First-principles data

| crystal | symmetry | system | functional | result |
|---|---|---|---|---|
| PtSO | R3m, no. 160 | lattice parameters set to NiSO values | PBE+D3(BJ) | mean distance to the nearest neighbour 2.137 Å; mean distance from the Pt site to its 6 nearest neighbours 2.162 Å |
| Hf3ZrS5Se3 | Pm, no. 6 | uniaxial ε_[100] = +4.5%, ε_⊥ = 0 | PBE+D3(BJ) | mean distance to the nearest neighbour 2.580 Å; shortest distance from Zr to its first shell of neighbours 2.558 Å; longest distance from Zr to its first shell of neighbours 2.737 Å |